* K3MoTe4 (I-43m): PBEsol density of states within about 0.2 eV of the Fermi level 0.507 states/eV per atom, spin polarisation near the Fermi level 64.47 %, largest spin moment on one atom 0.686 μB